{"compound": "water interstitial (H2O or 2 OH) in a-InGaZnO4 (low density, 4.75 g cm⁻³)", "system": "at a site beside a void where it rests at charge 0 as two hydroxyls, with O bonded to Zn at 2.03 Å, Zn at 2.07 Å, In at 2.20 Å, and O bonded to Zn at 1.95 Å, In at 2.19 Å", "method": "HSE06", "remark": "a learned potential made the glass; not checked against measurements, and a related check on crystals missed; one site in one model; includes a lasting rearrangement of the glass", "energy difference ΔE (two hydroxyls minus intact molecule) [eV]": -0.26}
{"compound": "one absorbed water molecule (undissociated or split into a hydroxyl pair) in an amorphous oxide with cation ratio In:Ga:Zn = 1:1:2", "system": "at a site beside a void where it rests at charge 0 as two hydroxyls, with O bonded to Ga at 1.89 Å, Zn at 2.05 Å, and O bonded to Ga at 1.91 Å, In at 2.11 Å", "method": "HSE06", "remark": "a learned potential made the glass; not checked against measurements, and a related check on crystals missed; one site in one model; includes a lasting rearrangement of the glass", "energy difference ΔE (two hydroxyls minus intact molecule) [eV]": -0.24}
{"compound": "one absorbed water molecule (undissociated or split into a hydroxyl pair) in an amorphous oxide with cation ratio In:Ga:Zn = 3:2:1", "system": "at a site beside a void where it rests at charge 0 as two hydroxyls, with O bonded to Ga at 1.98 Å, In at 2.23 Å, In at 2.44 Å, and O bonded to Ga at 1.97 Å, In at 2.18 Å", "method": "DD-PBE0", "remark": "a learned potential made the glass; not checked against measurements, and a related check on crystals missed; one site in one model", "energy difference ΔE (two hydroxyls minus intact molecule) [eV]": -0.98}
{"compound": "one absorbed water molecule (undissociated or split into a hydroxyl pair) in an amorphous oxide with cation ratio In:Ga:Zn = 2:3:1", "system": "at a site beside a void where it rests at charge 0 as two hydroxyls, with O bonded to Ga at 1.92 Å, In at 2.26 Å, and O bonded to Ga at 1.85 Å, In at 2.28 Å", "method": "HISS", "remark": "a learned potential made the glass; not checked against measurements, and a related check on crystals missed; one site in one model", "energy difference ΔE (two hydroxyls minus intact molecule) [eV]": -0.87}
{"compound": "one added water molecule (whole or as two hydroxyls) in amorphous In-Ga-Zn oxide (In:Ga:Zn = 3:1:2)", "system": "at a site beside a void where it rests at charge 0 as two hydroxyls, with O bonded to In at 2.19 Å, In at 2.21 Å, In at 2.27 Å, and O bonded to Zn at 2.03 Å, In at 2.10 Å", "method": "DD-PBE0", "remark": "a learned potential made the glass; not checked against measurements, and a related check on crystals missed; one site in one model; includes a lasting rearrangement of the glass", "energy difference ΔE (two hydroxyls minus intact molecule) [eV]": -1.23}
{"compound": "one added water molecule (whole or as two hydroxyls) in amorphous In-Zn oxide (In:Zn = 1:3)", "system": "mean over sites beside voids", "method": "HISS", "remark": "a learned potential made the glass; not checked against measurements, and a related check on crystals missed; the sites that gave a value needn't be typical", "energy difference ΔE (two hydroxyls minus intact molecule) [eV]": -0.47}
{"compound": "additional H2O unit in noncrystalline Ga2O3 (present as the molecule or as two hydroxyl species)", "system": "at a site beside a void where it rests at charge 0 as two hydroxyls, with O bonded to Ga at 1.90 Å, Ga at 1.97 Å, and O bonded to Ga at 1.91 Å, Ga at 2.02 Å", "method": "DD-PBE0", "remark": "a learned potential made the glass; not checked against measurements, and a related check on crystals missed; one site in one model", "energy difference ΔE (two hydroxyls minus intact molecule) [eV]": -0.39}
{"compound": "one added water molecule (whole or as two hydroxyls) in amorphous In-Zn oxide (In:Zn = 5:1)", "system": "at a site beside a void where it rests at charge 0 as two hydroxyls, with O bonded to Zn at 2.00 Å, In at 2.27 Å, In at 2.28 Å, and O bonded to Zn at 2.10 Å, In at 2.20 Å, In at 2.22 Å", "method": "r²SCAN", "remark": "a learned potential made the glass; not checked against measurements, and a related check on crystals missed; one site in one model", "energy difference ΔE (two hydroxyls minus intact molecule) [eV]": -0.79}